DFT results

(1̄11)-oriented monoclinic HfO₂ after surface hydroxylation (2.3 × 10¹⁴ terminal and 2.3 × 10¹⁴ bridging OH groups/cm²), Hf atom (in C6H17HfN2; bonded to H and 2 N, and to 2 O of the surface) of the adsorbed product of the step O-Hf(NEtMe)3* → O-HfH(NEtMe)2* + MeN=CHMe (earlier: Hf(NEtMe)4 binds at O-H and loses NEtMe as HNEtMe), adsorption density 0.76 nm⁻²
functional: r2SCAN on r2SCAN+rVV10 geometries
remark: the product may have lower forms
Hf Bader charge (ground state): 2.36 e
Bader charge of Hf with the core hole (hole charge included): 2.38 e
ΔN_Bader of the adsorbate (core-hole state minus ground state, overestimates charge transfer): 0.41